First-principles data

H interstitial near the amorphous HfO₂/monolayer WSe₂ interface, site in a-HfO₂ at 5.3 Å from interface no. 1, bound to 1 O in the +1 state and to 3 Hf in the -1 state | TASK (remark: one site in one model; one charge is only metastable; its depth differs with its charge; the same calculation in HSE06 missed its lab check) | +1/0 transition energy above the valence-band top of single-layer WSe₂: 3.18 eV